Simulation summary

We ran DD-RSH-CAM on Re on Zr's site in HfZrO4 (P21) (an ordered alloy) and found that its ZPL position for hole capture by a center of charge 0 is 3.37 eV, its dFC (hole capture, initial charge state 0) is 1.30 eV, its mean phonon energy Eph for capture of a hole by the 0 charge state is 70 meV, its HR factor S, lower limit (h⁺ capture, charge state 0) is 18.6, its classical hole capture barrier from the configuration coordinate diagram (initial charge 0) is 0.82 eV and its Eem (radiative h⁺ capture, initial charge 0) is 2.06 eV. When interstitial N in Al8SbAs7 (F-43m) (an ordered alloy) is calculated with r2SCAN with HSE06 band edges (remark: a lower state may be missing), the ZPL position for hole capture by a center of charge -3 is 1.04 eV, the dFC (hole capture, initial charge state -3) is 0.07 eV and the spectral width of the emission at T = 300 K (h⁺ capture, initial q = -3) is 0.14 eV. We ran HSE06 hybrid DFT on a Co dopant on an Y site in yttrium aluminum garnet (Y3Al5O12) (remark: this method missed its lab check on levels) and found that its zero-phonon line (ZPL) for electron capture at q = 0 is 4.49 eV, its structural relaxation energy after a defect of charge 0 captures an electron is 1.10 eV, its average phonon energy for electron capture in charge state 0 is 71 meV, its lower-bound estimate of the Huang–Rhys parameter S for electron trapping in charge state 0 is 15.5, its classical electron capture barrier for charge state 0 is 2.60 eV and its photoluminescence peak energy for radiative recombination of a conduction-band electron with the defect in charge state 0 is 3.39 eV. When a Ru dopant on a Mg site in MgZn7Se8 (F-43m, No. 216) (chemically ordered alloy) is calculated with r2SCAN with HSE06 band edges, the zero-phonon line (ZPL) for electron capture at q = +2 is 1.85 eV, the structural relaxation energy after a defect of charge +2 captures an electron is 0.31 eV, the average phonon energy for electron capture in charge state +2 is 22 meV, the lower-bound estimate of the Huang–Rhys parameter S for electron trapping in charge state +2 is 14.3, the classical electron capture barrier for charge state +2 is 1.92 eV and the photoluminescence linewidth at 300 K for recombination of a conduction-band electron with the defect in charge state +2 is 0.31 eV.